DFT results

PbScO2F (P21/m, #11); r2SCAN; effective mass of electrons: 0.80 m_e
Ba4BiTaO8 (Cmmm); r2SCAN; effective mass of electrons: 0.57 m_e
TlBr2I (P63/mmc, #194); MVS; effective mass of electrons: 1.02 m_e
BaPdO3 (P6322, #182); r2SCAN (remark: doubtful); effective mass of electrons: 2.00 m_e
ordered ZnS0.8Te0.2 (Imm2, #44); r2SCAN; effective mass of electrons: 0.18 m_e
Cs2Na2HgSb2 (R-3m, #166); HSE06; effective mass of electrons: 0.27 m_e
FrAgCu2TeSe (C2/m, #12), superlattice, 2/2 stacking; TASK; effective mass of electrons: 0.56 m_e
Al3P2As (P3m1, #156); PBEsol+SOC; effective mass of electrons: 0.32 m_e
AlInNb2O8 (Cm); PBEsol; effective mass of electrons: 2.07 m_e
ZnMoN2 (P63/mmc); PBEsol (remark: doubtful: the gap is so narrow that the bands may be inverted); effective mass of electrons: 0.50 m_e
Cd5S2SeTe2 (I-4m2, #119); HSE06; effective mass of electrons: 0.12 m_e
Pb3Sn2Se2Te3 (R3m, #160); BLYP (remark: doubtful); effective mass of electrons: 0.13 m_e
K2CaH3F (Immm, #71); r2SCAN; effective mass of electrons: 0.77 m_e
Zn4Se3Te (I-42m); WC+SOC; effective mass of electrons: 0.08 m_e
LiAgSe (Cmme, #67); PBEsol (remark: doubtful); effective mass of electrons: 0.29 m_e
BSi2P (I-42d, #122); r2SCAN (remark: doubtful); effective mass of electrons: 0.30 m_e